DFT-r2SCAN predicts that ordered ZnGe$_{0.5}$Si$_{0.5}$N$_2$ [I-4] (ε$_{biax}$ = -1% in the (001) plane) has an E(ε) − E(0) of 1.842 meV/atom and a mean in-plane stress σ$_∥$ (positive = tensile) of -2.687 GPa. DFT-r2SCAN predicts that Ca$_2$SnO$_4$ [Pbam] (ε$_{biax}$ = -3% in the (001) plane) has an E(ε) − E(0) of 20.29 meV/atom and a mean in-plane stress σ$_∥$ (positive = tensile) of -8.551 GPa. PET-OMat-S (machine-learned potential) gives GaGeP [P3m1] (under +1.5% shear between [0001] and [11-20]) an E(ε) − E(0) of 0.634 meV/atom and a τ of 0.622 GPa. MS2 gives CsH$_2$I [Pmmn] (biaxially strained by +2.4% in the (001) plane, cell otherwise fixed) an E(ε) − E(0) of 1.992 meV/atom and a mean in-plane stress σ$_∥$ (positive = tensile) of 0.415 GPa.